gas-phase electron-impact dissociative ionization InCl(PH₃) + e⁻ → PH₃⁺ + InCl + 2e⁻ | ωB97M-V//ωB97X-D3(BJ) (remark: not checked against measurements) | Eth (thermochemical, 0 K): 10.01 eV